Calculated properties

formula & space group & system & method & remark & result \\
\hline
GaP & - & Sn-on-P substitution, charge 0, spin 1/2, about C1 symmetry, nucleus: P with 4 Ga at 2.36 to 2.38 Å, 3.82 Å from the atom with the most spin & HSE & - & Voronoi atomic spin population ρ 0.052 electrons; spin-up minus spin-down s occupation in the atom's PAW sphere 0.003 electrons; p contribution to the site's PAW-sphere spin magnetisation 0.030 electrons; integrated d spin density inside the atomic PAW sphere 0.001 electrons \\
reaction Cu(Cp)* → Cu* + (Cp)* on Al/Cu-terminated θ-CuAl2(101) & - & - & r2SCAN+rVV10//rev-vdW-DF2 & the same calculation in rev-vdW-DF2 missed its lab check; the saddle has no imaginary mode on a rigid slab; the surface itself rearranges & forward barrier Ea,fwd, referenced to the adsorbed reactant 0.43 eV \\
surface-fluorinated monoclinic HfO2(001) bearing 7.6 bridging fluorine atoms per square nanometer & - & O atom (in C6H15O3Si; bonded to C and Si; one of 2 alike) of reacted Si(OEt)4 (split into C6H15O3Si (on Hf and O) and C2H5O (on Hf)), coverage 0.95 per nm² & HSE06 ΔSCF on r2SCAN+rVV10 geometries & its lab check passed, but had no case like this; one of several forms of this termination; the surface is metastable, as it has a lower form; other products may be lower & binding energy Eb of the oxygen 1s level with respect to the vacuum level of the surface without adsorbates (calibrated to one measured line) 537.94 eV; O 1s CLS relative to the substrate component 1.46 eV \\
one rhenium atom adsorbed on a 1T-phase HfS2 monolayer & - & - & GGA-PBEsol & the same calculation in r2SCAN+rVV10 missed its lab check on barriers & minimum activation energy for surface diffusion by hopping 0.758 eV \\
C & Fd-3m & Be on C's site next to a vacancy of C, charge -3, spin 1/2, about Cs symmetry, nucleus: Be with 3 C at 1.78 to 1.82 Å, part of the defect, 2.2 Å from the atom with the most spin & HSE & - & p contribution to the site's PAW-sphere spin magnetisation -0.016 electrons \\
phosphosilicate glass with one P to eight Si (modelled as Si32P4O74) & - & reaction Si-O + H2S → Si-SH + H-O of one molecule with one Si-O bond, at one 1.63 Å bond picked for a low product, with the attacked Si bonded to 4 O, and the leaving O to 2 Si at an angle of 137° to the bond & transition-state theory on r2SCAN+rVV10 & not checked against measurements; the glass is a bond-switching model; may be several orders of magnitude too high; no tunnelling or back reaction & log10 rate coefficient (s⁻¹, molecule already at the bond, 25 °C) -42.8; common logarithm of the rate per bond in s⁻¹ at sorption equilibrium with 1 bar of gas at 25 °C -42.9 \\
TiO2 & I41/amd & cleavage on the (110) plane, anatase structure, cut between atomic planes 1.34 Å apart, with Ti and O outermost on both sides & r²SCAN & on a k-mesh that may miss the band edges & calculated bandgap after rigid cleavage with the two halves far apart 1.77 eV \\
reaction Zr(N(CH3)2)3Cp(g) + 2 SiH4(g) → ZrSi2(s) + 3 CH3NCH2(g) + 5/2 C2H4(g) + 3 H2(g) & - & - & rev-vdW-DF2 & this method missed its lab check, putting depositions too far uphill & electronic energy of reaction 3.62 eV; free energy of reaction, ΔGr, at 200 °C and a partial pressure of 1 bar for each gas -0.41 eV; free energy of reaction, ΔGr, at 300 °C and a partial pressure of 1 bar for each gas -1.19 eV; free energy of reaction, ΔGr, at 400 °C and a partial pressure of 1 bar for each gas -1.97 eV \\
Al3Sc & Pm-3m & Be on Al's site, rich limits set by the pure elements or spontaneous vacancies, ignoring other compounds & r²SCAN & not checked against measurements & Be impurity formation energy in the Al-rich limit, referenced to bulk Be 0.72 eV; Be impurity formation energy in the Sc-rich limit, referenced to bulk Be 0.06 eV \\
isolated Mn(ads) on biaxially strained Ir(111) (ε = −3%, compressive) & - & - & r2SCAN+rVV10 & this method missed its lab check on metal adatoms & energy of adsorption from the free atom (negative for stable adsorption) -3.806 eV \\
amorphous phase of In-Ga-Zn-O with 5:1:6 cation stoichiometry & - & Zn atom (neighbours O at 1.86, 1.92, 1.98 and 2.29 Å; nearest metal Zn at 2.70 Å; 2.68 Å from the defect) at an O vacancy (charge +2; the missing O was bonded to 1 In and 2 Zn; nearest metals In at 2.2 Å, Zn at 2.7 Å, Zn at 2.8 Å, Zn at 2.8 Å and Zn at 3.0 Å) & r²SCAN & not checked against measurements; a learned potential made the glass; includes a lasting rearrangement of the glass; without the cell's charged background, about 0.2 eV higher per unit of positive charge; with the core hole its sign may differ & initial-state contribution to the Zn 1s binding energy shift from the average over Zn atoms in the defect-free film 0.54 eV; initial-state Zn 1s core-level shift (CLS) from the same atom's binding energy in the pristine structure 0.76 eV \\
the first intermediate in the aqueous cleavage of the Si-C bond of Si(OH)3-CH2Si(OH)3 (a cluster model of SiC or SiCO) by acid hydrolysis with H3O⁺ & - & 3 further explicit waters, etchant at 1 mol/L, dissociative path; at this point: with the bond whole & B3LYP-D4/C-PCM & - & Si–C(leaving group) distance 1.992 Å \\
reaction BC* → B* + C* on Al/Co-terminated CoAl(110) & - & - & harmonic transition-state theory on optB88-vdW//rev-vdW-DF2 & the same calculation in rev-vdW-DF2 missed its lab check on barriers; the saddle has no imaginary mode on a rigid slab & common logarithm of the rate constant of the back reaction in s⁻¹ per site, at 300 °C and unit coverages 0.0 \\
Nb4N3 & I4/mmm & Ni on Nb's site, the lowest of the inequivalent sites & PBEsol on r2SCAN geometries & not checked against measurements & defect formation energy of dissolved Ni, chemical potentials fixed by bulk Ni and bulk Nb 2.63 eV \\
alpha-Al2O3 & R-3c & Hf on Al's site next to interstitial H, net spin 0 μB at charge 0 and 1 μB at charge -1 & HSE & such energies were too low in their lab check & vertical absorption energy for exciting an electron from the defect at charge -1 to the conduction band 1.70 eV; Eem for hole capture at q = -1 (vertical, if radiative) 6.42 eV \\
SiC & P6_3mc & Si substituting for C at an a-type threading edge dislocation (TED), 4H polytype, Burgers vector 1/3⟨11-20⟩, line along [0001], glide plane (1-100), lowest core structure found, one defect per 10.1 Å of line & r²SCAN & not checked against measurements & core-site defect level (+1/0) above bulk Ev 0.86 eV; ε(+1/0) − E_VBM in the bulk 0.06 eV \\